Calculated properties

B20 manganese silicide, biaxially strained by -0.5% in the (001) plane
functional: revTPSS
net magnetic moment: 0.50 μB per atom
expt.: unstrained MnSi (P213): saturation moment per atom = 0.2 μB (magnetization measurement)

tetragonal FeMnPt<sub>6</sub> (P4/mmm, tetragonal)
functional: WC
net magnetic moment: 1.11 μB per atom

rhombohedral BiFe<sub>2</sub>O<sub>6</sub>Ti (R3, rhombohedral), at 9 gigapascals
functional: GGA-PBE
net magnetic moment: 0.00 μB per atom

orthorhombic GaLuNi (Pnma, orthorhombic)
functional: GGA-PBE
net magnetic moment: 0.00 μB per atom

FePd2Pt (Fmmm), spins alternating (001) planes
functional: GGA-PBE
net magnetic moment: 0.00 μB per atom

trigonal Fe<sub>4</sub>ScV (P-3m1, trigonal)
functional: GGA-PBE
net magnetic moment: 0.68 μB per atom

tetragonal Ni<sub>2</sub>Pd (I4/mmm, tetragonal), ferromagnetic configuration
functional: GGA-PBE
net magnetic moment: 0.54 μB per atom

Bi2FeAlO6 (R3), +2.4% biaxial strain in the (11-20) plane, other dimensions held
functional: GGA-PBE
net magnetic moment: 0.50 μB per atom

orthorhombic La<sub>2</sub>Ni<sub>5</sub>Si<sub>4</sub> (Fmmm, orthorhombic)
functional: GGA-PBE
net magnetic moment: 0.00 μB per atom

rhombohedral MgNiO<sub>2</sub> (R-3m, rhombohedral), biaxially strained by +2.4% in the (0001) plane
functional: PW91
net magnetic moment: 0.00 μB per atom

rhombohedral MnO<sub>3</sub>Zr (R3c, rhombohedral)
functional: r²SCAN
net magnetic moment: 0.00 μB per atom

tetragonal CaO<sub>6</sub>Ti<sub>3</sub> (P4/mmm, tetragonal)
functional: GGA-PBEsol
net magnetic moment: 0.19 μB per atom

trigonal O<sub>7</sub>Rb<sub>2</sub>Sb<sub>2</sub>V<sub>2</sub> (P-3m1, trigonal)
functional: r²SCAN
net magnetic moment: 0.00 μB per atom

orthorhombic BCoO<sub>4</sub>Rh (Pnma, orthorhombic)
functional: r²SCAN
net magnetic moment: 0.00 μB per atom

cubic CFe<sub>3</sub>Sc (Pm-3m, cubic), cell parameters taken from Fe<sub>3</sub>AlC
functional: DFT-LDA
net magnetic moment: 0.00 μB per atom

hexagonal S<sub>2</sub>Te<sub>2</sub>VW (P-6m2, hexagonal)
functional: DFT-LDA
net magnetic moment: 0.08 μB per atom